Relaxed structures from a DFT study of the reaction Ni(CO)* → Ni* + CO* on Ni-terminated δ-Ni2Si(100) (axes b < a < c) precovered with 5.7 CO per nm²

They can include metastable forms and reference structures, such as a clean host or a free molecule. Learned potentials proposed many of the starting structures, and made any amorphous part.

A slab (C6Ni48O6Si24), relaxed in rev-vdW-DF2 with the first 32 atoms held:
84
Lattice="10.2355 0 0 -0.551 10.2207 0 0 0 22.5" pbc="T T F"
Ni 0.311 1.679 6
Ni 7.85 4.234 6
Ni 5.154 6.789 6
Ni 2.457 9.344 6
Ni 4.737 0.949 6.646
Ni 2.041 3.504 6.646
Ni 9.58 6.059 6.646
Ni 6.883 8.614 6.646
Si 9.008 0.055 6.872
Si 6.311 2.61 6.872
Si 3.615 5.165 6.872
Si 0.918 7.72 6.872
Si 2.542 1.332 7.232
Si -0.155 3.887 7.232
Si 7.384 6.443 7.232
Si 4.687 8.998 7.232
Ni 8.507 2.226 7.459
Ni 5.81 4.782 7.459
Ni 3.114 7.337 7.459
Ni 0.417 9.892 7.459
Ni 6.777 0.401 8.104
Ni 4.081 2.956 8.104
Ni 1.384 5.511 8.104
Ni 8.923 8.067 8.104
Ni 0.762 2.154 8.508
Ni 8.3 4.709 8.508
Ni 5.604 7.264 8.508
Ni 2.907 9.819 8.508
Ni 9.268 0.329 9.154
Ni 6.571 2.884 9.154
Ni 3.874 5.439 9.154
Ni 1.178 7.994 9.154
Si 4.997 1.223 9.307
Si 2.305 3.781 9.299
Si 9.845 6.339 9.294
Si 7.145 8.893 9.299
Si 3.346 7.592 9.735
Si 0.659 10.138 9.735
Si 8.738 2.463 9.796
Si 6.034 5.025 9.796
Ni 2.772 1.573 9.896
Ni 0.096 4.152 9.893
Ni 7.635 6.707 9.893
Ni 4.916 9.24 9.896
Ni 7.161 0.826 10.564
Ni 4.485 3.362 10.564
Ni 1.878 6.02 10.672
Ni 9.404 8.587 10.671
Ni 0.333 1.612 11.074
Ni 7.885 4.271 11.054
Ni 5.085 6.807 11.075
Ni 2.393 9.277 11.08
Ni 4.676 0.884 11.516
Ni 1.999 3.467 11.502
Ni 9.562 6.04 11.497
Ni 6.848 8.57 11.502
Si 2.508 1.294 12.187
Ni 8.455 2.187 12.23
Si 6.212 2.505 12.182
Si -0.194 3.831 12.179
Ni 5.774 4.728 12.232
Si 3.536 5.084 12.163
Si 7.329 6.4 12.179
Si 0.844 7.641 12.161
Si 4.651 8.961 12.188
Si 8.38 10.193 12.162
Ni 3.093 7.321 12.633
Ni 0.401 9.871 12.632
Ni 6.731 0.335 12.952
Ni 4.016 2.906 12.952
Ni 1.289 5.416 12.995
Ni 8.833 7.966 12.995
C 3.285 7.565 14.377
C 0.631 10.08 14.376
C 6.672 0.27 14.719
C 3.942 2.844 14.719
C 1.076 5.219 14.743
C 8.646 7.744 14.743
O 3.395 7.728 15.511
O 0.783 10.204 15.51
O 6.641 0.228 15.867
O 3.888 2.809 15.867
O 0.933 5.085 15.876
O 8.518 7.593 15.875
